Relaxed structures from a DFT study of C on As's site at the B core of the 30° Shockley partial in BAs (F-43m)

They can include metastable forms and reference structures, such as a clean host or a free molecule. Learned potentials proposed many of the starting structures, and made any amorphous part.

The defect in the dipole's cell (As287B288C, charge -1), relaxed in r2SCAN:
576
Lattice="18.0959 -16.6167 0.8433 17.1672 16.6167 -0.6945 0 0 13.5337" pbc="T T T"
As 10.554 7.962 -0.265
B 24.261 8.632 -0.213
B 12.528 8.651 -0.165
B 14.579 3.11 -0.057
As 14.527 5.183 -0.113
As 20.401 5.176 -0.095
B 16.485 5.868 -0.092
B 22.34 5.872 -0.141
As 16.465 7.94 -0.103
As 22.32 7.933 -0.149
B 18.422 8.624 -0.1
As 12.543 10.739 -0.141
As 18.425 10.696 -0.075
B 14.525 11.403 -0.081
B 20.378 11.381 -0.095
As 18.512 2.414 -0.022
B 20.448 3.108 -0.05
As 14.57 13.475 -0.011
As 20.401 13.453 -0.039
B 16.547 14.165 0.012
As 16.666 -0.351 0.087
B 12.8 0.335 0.077
B 18.597 0.342 0.066
B 22.656 -2.405 0.223
As 10.905 -0.385 0.152
B 10.94 -2.471 0.256
As 24.727 -5.822 0.38
B 9.052 -5.304 0.401
As 9.053 -3.283 0.397
As 26.733 -2.923 0.424
As 7.091 -5.941 0.498
B 26.708 -5.071 0.473
B 5.176 -2.476 0.609
As 5.224 -0.372 0.743
B 3.34 0.351 0.83
B 28.775 -1.98 0.892
As 34.775 -0.359 0.973
B 32.865 0.34 1.019
As 3.543 2.436 1.009
B 5.549 3.114 1.083
C 28.919 -0.284 1.222
As 5.594 5.195 1.157
B 29.112 3.213 1.296
As 29.136 5.242 1.324
B 7.58 5.864 1.319
As 27.224 2.459 1.45
B 25.258 5.902 1.437
As 25.243 7.951 1.448
B 9.568 8.68 1.388
As 9.647 2.368 1.5
As 11.564 5.177 1.496
As 23.326 5.188 1.536
As 13.515 7.955 1.542
As 21.442 2.419 1.641
B 11.607 3.096 1.564
B 23.368 3.122 1.575
As 17.471 5.176 1.61
B 13.529 5.874 1.559
B 19.419 5.864 1.597
As 19.397 7.931 1.587
B 15.483 8.634 1.585
B 21.345 8.618 1.556
As 15.493 10.709 1.612
As 21.342 10.681 1.576
B 17.458 11.394 1.628
As 8.093 -0.563 1.749
As 25.504 -0.292 1.72
B 21.543 0.348 1.723
As 15.576 2.415 1.661
B 17.522 3.105 1.658
As 17.497 13.467 1.691
B 19.455 14.161 1.681
B 17.745 -13.477 1.847
As 13.749 -0.359 1.803
As 19.609 -0.348 1.759
B 9.903 0.315 1.81
B 15.679 0.344 1.77
As 15.791 -14.186 1.858
As 17.794 -11.406 1.908
B 19.756 -10.712 1.925
As 19.778 -8.637 1.95
B 15.864 -7.944 1.946
As 15.851 -5.877 1.934
B 17.797 -5.183 1.922
As 17.754 -3.112 1.873
B 13.839 -2.432 1.886
B 19.699 -2.419 1.869
B 13.91 -10.697 1.959
As 13.92 -8.638 1.977
B 21.743 -7.946 1.992
As 21.741 -5.867 1.973
B 11.946 -5.212 1.991
B 23.704 -5.163 2.035
As 11.914 -3.144 1.95
As 23.675 -3.084 1.963
B 25.62 -2.35 2.015
B 27.429 0.442 2.01
As 25.697 -8.649 2.139
B 10.024 -7.984 2.077
As 10.016 -5.934 2.085
B 8.069 -2.57 2.08
As 27.682 -5.829 2.203
B 6.119 -5.257 2.214
As 6.129 -3.204 2.251
B 29.657 -5.141 2.363
B 6.345 0.317 2.413
As 29.706 -3.041 2.453
B 31.718 -2.434 2.535
As 2.379 -0.361 2.506
B 29.885 0.23 2.531
B 0.46 0.347 2.552
As 31.85 -0.354 2.655
As 6.553 2.388 2.769
As 30.06 2.401 2.891
B 28.17 5.92 3.034
B 8.576 3.033 3.094
B 26.232 3.241 3.099
As 8.577 5.145 3.057
As 26.22 5.257 3.114
As 10.553 7.965 3.116
B 10.554 5.863 3.151
B 22.348 5.869 3.24
As 22.324 7.932 3.234
B 24.269 8.621 3.169
B 12.524 8.659 3.214
As 12.536 10.753 3.234
As 12.619 2.405 3.305
As 24.344 2.448 3.263
B 14.573 3.107 3.328
B 20.456 3.105 3.331
As 14.524 5.181 3.271
As 20.406 5.174 3.287
B 16.482 5.867 3.292
As 16.464 7.94 3.28
B 18.421 8.626 3.284
As 18.427 10.698 3.308
B 14.519 11.409 3.305
B 20.383 11.384 3.287
As 20.415 13.457 3.341
As 22.517 -0.335 3.439
B 18.619 0.343 3.442
B 24.422 0.366 3.354
As 18.519 2.414 3.36
As 14.565 13.483 3.378
B 16.536 14.169 3.401
As 18.696 -14.179 3.527
As 16.684 -0.35 3.466
B 12.741 0.335 3.481
B 14.829 -13.486 3.566
B 20.673 -13.478 3.552
As 14.871 -11.411 3.625
As 20.729 -11.404 3.617
B 16.822 -10.713 3.609
As 16.839 -8.64 3.632
B 18.794 -7.947 3.637
As 18.785 -5.874 3.623
B 14.869 -5.19 3.626
B 20.74 -5.182 3.644
As 14.828 -3.121 3.58
As 20.7 -3.109 3.586
B 10.926 -2.459 3.644
B 16.763 -2.422 3.552
B 22.648 -2.405 3.606
As 10.809 -0.392 3.557
B 22.707 -10.721 3.68
As 11.003 -8.655 3.746
As 22.732 -8.637 3.7
B 12.944 -7.953 3.68
As 12.931 -5.892 3.671
B 24.706 -7.947 3.796
As 24.715 -5.85 3.761
B 9.028 -5.241 3.791
As 9.015 -3.173 3.79
As 26.708 -3.033 3.796
As 7.09 -5.938 3.882
B 26.69 -5.132 3.853
B 27.286 0.528 3.925
B 5.204 -2.479 3.99
As 5.337 -0.391 4.102
B 28.742 -2.399 4.157
B 3.409 0.341 4.185
As 34.718 -0.353 4.371
As 29.018 -0.344 4.369
B 32.779 0.351 4.413
As 3.554 2.428 4.384
B 5.554 3.106 4.456
As 5.596 5.189 4.536
B 29.14 3.167 4.624
As 27.228 2.474 4.683
As 29.147 5.218 4.687
B 7.581 5.858 4.702
B 25.261 5.894 4.84
As 25.245 7.947 4.846
B 9.565 8.669 4.777
As 9.62 2.359 4.889
B 11.594 3.088 4.949
As 11.557 5.172 4.88
As 23.326 5.186 4.925
B 13.525 5.872 4.941
As 13.512 7.955 4.922
B 21.343 8.616 4.938
As 25.559 -0.286 4.99
As 15.579 2.416 5.041
As 21.44 2.418 5.03
B 17.524 3.106 5.038
B 23.366 3.121 4.961
As 17.472 5.176 4.991
B 19.42 5.863 4.978
As 19.396 7.931 4.969
B 15.482 8.633 4.967
As 15.493 10.708 4.993
As 21.339 10.678 4.961
B 17.458 11.394 5.009
B 15.689 0.344 5.138
B 21.536 0.347 5.121
As 17.5 13.469 5.071
B 19.46 14.161 5.058
As 15.768 -14.178 5.242
B 17.734 -13.478 5.234
As 13.766 -0.359 5.167
As 19.603 -0.349 5.155
B 9.795 0.303 5.247
As 17.789 -11.405 5.292
B 13.915 -10.704 5.335
B 19.753 -10.712 5.309
As 19.777 -8.636 5.333
B 15.864 -7.946 5.329
As 15.85 -5.878 5.318
B 17.796 -5.184 5.306
As 11.918 -3.145 5.326
As 17.753 -3.113 5.257
As 23.686 -3.08 5.34
B 13.842 -2.432 5.263
B 19.697 -2.42 5.254
As 13.92 -8.641 5.358
B 10.025 -7.986 5.45
B 21.743 -7.946 5.376
As 10.018 -5.938 5.449
As 21.742 -5.865 5.356
B 11.948 -5.213 5.369
B 23.708 -5.164 5.416
B 25.651 -2.348 5.38
As 25.695 -8.657 5.523
B 8.043 -2.564 5.547
As 27.675 -5.847 5.597
B 6.114 -5.263 5.601
As 6.115 -3.213 5.651
B 29.658 -5.18 5.774
As 29.691 -3.098 5.863
B 31.69 -2.433 5.927
As 8.032 -0.559 5.912
As 2.399 -0.361 5.862
B 0.474 0.349 5.913
B 6.229 0.335 5.854
As 31.801 -0.343 6.116
B 29.86 0.373 6.188
As 6.525 2.398 6.164
As 30.028 2.454 6.311
As 8.572 5.144 6.444
B 28.179 5.895 6.412
B 8.565 3.037 6.482
B 26.281 3.093 6.489
As 26.25 5.18 6.496
B 10.551 5.859 6.537
As 10.553 7.957 6.503
B 24.262 8.628 6.549
As 24.356 2.431 6.642
B 22.342 5.87 6.622
As 22.321 7.932 6.616
B 12.528 8.643 6.603
As 12.544 10.727 6.628
B 24.528 0.373 6.722
As 12.629 2.407 6.685
As 18.513 2.413 6.743
B 14.578 3.111 6.709
B 20.449 3.107 6.713
As 14.526 5.186 6.654
As 20.402 5.175 6.67
B 16.484 5.869 6.675
As 16.463 7.941 6.664
B 18.42 8.625 6.667
As 18.423 10.697 6.692
B 14.522 11.402 6.688
B 20.377 11.382 6.671
As 20.4 13.454 6.728
As 22.57 -0.339 6.81
B 12.799 0.336 6.843
B 18.6 0.341 6.826
As 14.567 13.477 6.76
B 16.543 14.168 6.781
As 18.701 -14.178 6.905
B 20.678 -13.481 6.929
B 16.758 -2.423 6.936
As 10.905 -0.385 6.919
As 16.668 -0.351 6.851
B 14.819 -13.476 6.963
As 14.868 -11.405 7.014
As 20.731 -11.406 6.998
B 16.822 -10.712 6.994
As 16.839 -8.64 7.017
B 18.794 -7.947 7.021
As 18.786 -5.873 7.007
B 14.865 -5.191 7.01
B 20.742 -5.182 7.027
As 14.823 -3.121 6.964
As 20.704 -3.107 6.967
B 10.94 -2.471 7.023
B 22.658 -2.408 6.987
B 22.709 -10.726 7.061
As 11 -8.662 7.125
As 22.732 -8.64 7.083
B 12.941 -7.959 7.063
As 12.926 -5.894 7.055
As 24.711 -5.85 7.147
B 24.705 -7.949 7.18
B 9.053 -5.305 7.168
B 26.683 -5.127 7.241
As 9.053 -3.284 7.164
As 26.689 -3.015 7.191
As 7.092 -5.943 7.262
B 5.174 -2.475 7.375
As 5.218 -0.372 7.51
B 28.709 -2.374 7.558
B 3.33 0.351 7.597
As 34.761 -0.355 7.747
B 32.843 0.351 7.799
As 3.538 2.435 7.776
As 28.856 -0.3 7.944
B 5.546 3.113 7.851
As 5.591 5.192 7.925
B 29.116 3.17 8.065
As 29.14 5.22 8.09
B 7.578 5.859 8.088
As 27.182 2.51 8.245
B 25.258 5.902 8.2
As 25.243 7.95 8.212
B 9.566 8.669 8.16
As 9.647 2.368 8.267
B 11.607 3.096 8.332
B 23.364 3.123 8.339
As 11.563 5.177 8.264
As 23.326 5.188 8.301
B 13.528 5.875 8.328
As 13.514 7.956 8.314
B 21.345 8.618 8.321
As 21.342 10.68 8.342
As 15.577 2.415 8.427
As 21.438 2.418 8.405
B 17.523 3.105 8.423
As 17.472 5.175 8.375
B 19.42 5.863 8.363
As 19.397 7.931 8.353
B 15.483 8.635 8.353
As 15.492 10.71 8.381
B 17.457 11.395 8.396
B 19.455 14.162 8.447
As 8.091 -0.563 8.514
As 19.603 -0.349 8.522
As 25.401 -0.297 8.512
B 15.681 0.343 8.534
B 21.536 0.347 8.486
As 17.496 13.47 8.46
As 15.782 -14.176 8.627
B 17.741 -13.476 8.616
As 17.753 -3.114 8.638
B 19.697 -2.421 8.634
As 13.749 -0.36 8.569
B 9.903 0.315 8.577
As 17.792 -11.404 8.675
B 13.912 -10.704 8.726
B 19.756 -10.713 8.692
As 13.918 -8.642 8.744
As 19.777 -8.638 8.717
B 15.864 -7.947 8.713
As 15.85 -5.879 8.701
As 21.737 -5.87 8.741
B 17.796 -5.185 8.689
As 11.914 -3.145 8.717
As 23.668 -3.091 8.731
B 13.839 -2.432 8.652
B 10.027 -7.99 8.844
B 21.741 -7.949 8.759
B 11.946 -5.214 8.757
B 23.7 -5.171 8.804
B 8.069 -2.57 8.846
B 25.621 -2.359 8.792
As 25.694 -8.656 8.908
As 10.017 -5.938 8.851
B 27.17 0.562 8.948
As 27.677 -5.846 8.981
B 6.119 -5.258 8.979
As 6.129 -3.204 9.017
B 29.663 -5.182 9.154
As 29.698 -3.103 9.242
B 6.343 0.317 9.178
B 31.705 -2.439 9.307
As 2.372 -0.361 9.276
B 0.449 0.348 9.329
As 31.888 -0.355 9.486
As 6.552 2.388 9.536
B 30.01 0.34 9.609
As 30.073 2.442 9.712
As 8.578 5.145 9.826
B 28.173 5.907 9.807
B 8.576 3.033 9.861
B 26.208 3.28 9.895
As 26.209 5.282 9.893
B 10.554 5.863 9.92
As 10.553 7.965 9.889
B 24.269 8.621 9.935
As 24.326 2.455 10.036
As 14.525 5.181 10.038
B 22.347 5.869 10.007
As 16.465 7.939 10.047
As 22.323 7.932 10
B 18.422 8.625 10.05
B 12.526 8.657 9.993
As 12.538 10.752 10.025
B 24.357 0.368 10.145
As 12.62 2.405 10.072
As 18.518 2.414 10.126
B 14.574 3.106 10.095
B 20.455 3.105 10.098
As 20.406 5.174 10.053
B 16.483 5.867 10.058
As 18.428 10.697 10.074
B 14.52 11.408 10.076
B 20.384 11.384 10.053
As 20.416 13.457 10.107
As 16.684 -0.35 10.232
As 22.475 -0.337 10.218
B 12.742 0.335 10.248
B 18.618 0.343 10.209
As 14.564 13.483 10.153
B 16.537 14.169 10.17
As 18.691 -14.178 10.298
B 20.67 -13.478 10.32
As 14.828 -3.122 10.346
B 16.763 -2.422 10.318
As 10.809 -0.392 10.323
B 14.84 -13.471 10.35
As 14.876 -11.403 10.4
As 20.728 -11.404 10.386
B 16.825 -10.71 10.379
B 22.706 -10.721 10.447
As 16.84 -8.639 10.401
B 12.944 -7.956 10.448
B 18.794 -7.947 10.405
As 12.931 -5.893 10.438
As 18.783 -5.875 10.391
B 14.869 -5.191 10.393
B 20.738 -5.184 10.412
As 20.694 -3.112 10.353
B 10.926 -2.459 10.41
B 22.64 -2.406 10.376
As 11.007 -8.662 10.513
As 22.731 -8.637 10.468
As 24.713 -5.85 10.532
B 24.705 -7.946 10.565
As 7.09 -5.938 10.647
B 9.028 -5.241 10.556
B 26.687 -5.129 10.624
As 9.015 -3.173 10.556
As 26.7 -3.027 10.576
B 5.205 -2.48 10.756
B 27.218 0.558 10.769
B 28.727 -2.381 10.929
As 5.339 -0.392 10.867
B 3.412 0.342 10.951
As 34.724 -0.354 11.166
B 32.786 0.348 11.234
As 3.556 2.429 11.151
B 5.555 3.108 11.223
As 28.949 -0.325 11.29
As 5.598 5.192 11.303
B 29.133 3.161 11.439
As 27.206 2.508 11.476
As 29.146 5.216 11.474
B 7.582 5.862 11.469
B 9.568 8.681 11.546
As 11.558 5.171 11.648
B 25.254 5.908 11.619
As 25.241 7.956 11.617
As 9.621 2.358 11.656
B 11.595 3.087 11.717
B 23.36 3.125 11.737
As 23.323 5.191 11.696
B 13.526 5.87 11.71
B 19.42 5.863 11.746
As 19.397 7.93 11.736
As 13.515 7.952 11.694
B 15.484 8.631 11.734
B 21.344 8.616 11.705
As 21.339 10.678 11.728
As 25.512 -0.274 11.764
As 15.58 2.415 11.808
As 21.435 2.42 11.801
B 17.524 3.105 11.806
As 17.472 5.176 11.758
As 15.496 10.706 11.761
B 17.461 11.392 11.776
As 17.502 13.465 11.837
B 19.463 14.16 11.825
As 13.766 -0.359 11.934
As 19.594 -0.349 11.929
B 15.69 0.343 11.906
B 21.519 0.348 11.902
As 15.767 -14.18 12.027
B 17.733 -13.478 12.008
As 17.751 -3.114 12.025
B 13.842 -2.432 12.03
B 19.694 -2.421 12.023
B 9.796 0.302 12.014
As 17.789 -11.405 12.063
B 13.914 -10.704 12.11
B 19.754 -10.711 12.078
As 13.919 -8.642 12.129
As 19.777 -8.635 12.102
B 15.863 -7.947 12.098
B 21.744 -7.943 12.144
As 15.849 -5.879 12.086
As 21.743 -5.863 12.125
B 11.948 -5.212 12.135
B 17.795 -5.185 12.074
As 11.918 -3.145 12.093
As 23.682 -3.073 12.109
B 10.024 -7.984 12.216
As 10.018 -5.936 12.214
B 23.708 -5.156 12.185
B 25.642 -2.329 12.158
As 25.698 -8.65 12.291
B 8.043 -2.564 12.313
As 27.68 -5.827 12.37
B 6.114 -5.263 12.367
As 6.116 -3.213 12.417
B 29.653 -5.136 12.561
As 2.412 -0.362 12.63
B 6.231 0.335 12.619
As 29.684 -3.023 12.674
B 31.695 -2.424 12.694
As 8.033 -0.559 12.678
B 0.495 0.348 12.686
As 31.742 -0.341 12.932
As 6.527 2.399 12.93
As 29.996 2.409 13.139
B 8.566 3.038 13.248
As 8.573 5.146 13.211
B 28.174 5.91 13.184
B 29.674 0.278 13.306
B 26.282 3.105 13.271
As 26.247 5.189 13.271
B 10.552 5.861 13.303
As 24.359 2.435 13.415
B 24.53 0.374 13.503
As 12.629 2.407 13.452
As 22.572 -0.336 13.586
As 18.709 -14.178 13.674
B 14.799 -13.496 13.745
B 20.683 -13.478 13.696
As 14.823 -3.12 13.731
As 20.703 -3.106 13.736
B 16.758 -2.422 13.704
As 14.86 -11.416 13.787
As 20.735 -11.403 13.765
B 16.816 -10.717 13.764
B 22.713 -10.719 13.828
As 16.837 -8.642 13.785
B 12.941 -7.955 13.831
B 18.793 -7.948 13.788
As 12.926 -5.891 13.822
As 18.785 -5.874 13.774
B 14.864 -5.19 13.777
B 20.742 -5.18 13.795
As 10.998 -8.653 13.892
As 22.738 -8.63 13.85
B 24.714 -7.931 13.947
